formula, case, method, remark, result
"aqueous SiF3-OSiF3 + HF2⁻ reaction (Si–O cleavage, SiO2 cluster model)", "associative attack at 1 molar etchant, with 3 more water molecules included explicitly", LC-ωPBE-D3(BJ)/SMD//B3LYP-D4, this method missed its lab check, "Gibbs energy of the first intermediate relative to the separated reactants (adduct, 25 °C) -30.2 kJ/mol; Gibbs energy of the second transition state relative to the separated reactants (Si-F forms and H transfer, 25 °C) -22.4 kJ/mol; Gibbs energy of the second intermediate relative to the separated reactants (adduct, 25 °C) -54.8 kJ/mol; Gibbs energy of the third transition state relative to the separated reactants (Si-O breaks and H transfer, 25 °C) -36.5 kJ/mol; Gibbs energy of the product complex relative to the separated reactants (25 °C) -60.5 kJ/mol"
"cleavage of the Zn–O bond in the Zn(OH)(H2O)2–OZn(OH)(H2O)2 cluster (a model of In, Ga, Zn or Sn oxide, e.g. IGZO or ITO) by aqueous HF2⁻", "pathway with the entering group first bound to the metal, at 1 M etchant with 3 more explicit waters", ωB97M-V/SMD//B3LYP-D4, "this method missed its lab check; includes the metal's uptake of water; the metal may hold too few waters; forms with a further bridge, which can be much lower, were left out", "Gibbs energy of the first intermediate relative to the separated reactants (with the bond whole and a new group other than water on the metal, 25 °C) -35.3 kJ/mol; Gibbs energy of the second transition state relative to the separated reactants (Zn-F forms, 25 °C) -14.8 kJ/mol; Gibbs energy of the second intermediate relative to the separated reactants (with the bond whole and a new group other than water on the metal, 25 °C) -36.1 kJ/mol; Gibbs energy of the third transition state relative to the separated reactants (Zn-O forms and Zn-O breaks, 25 °C) 4.2 kJ/mol"
the aqueous cleavage of the Si-O bond of Si(CH3)2F-OSiH3 (a cluster model of a low-k organosilicate) by water, "3 further explicit waters, in pure water, associative path", PBE0-D3(BJ)/SMD//B3LYP-D4, this method missed its lab check, "Gibbs energy of the first intermediate relative to the separated reactants (adduct, 25 °C) 91.9 kJ/mol; Gibbs energy of the second intermediate relative to the separated reactants (adduct, 25 °C) 93.1 kJ/mol"
aqueous-phase reaction of F⁻ with SiF3-SiH(SiH3)2 (Si cluster model) that breaks the Si-Si bond, "associative attack at 1 molar etchant, with 3 more water molecules included explicitly", r2SCAN-D4/SMD//B3LYP-D4, this method missed its lab check, "Gibbs energy of the first intermediate relative to the separated reactants (adduct, 25 °C) -28.7 kJ/mol; Gibbs energy of the second transition state relative to the separated reactants (Si-O forms, 25 °C) -8.9 kJ/mol; Gibbs energy of the second intermediate relative to the separated reactants (adduct, 25 °C) -15.9 kJ/mol; Gibbs energy of the third transition state relative to the separated reactants (Si-Si breaks, 25 °C) 20.1 kJ/mol; Gibbs energy of the third intermediate relative to the separated reactants (with the bond broken and a new group on the center, 25 °C) -3.4 kJ/mol; Gibbs energy of the product complex relative to the separated reactants (25 °C) -122.1 kJ/mol"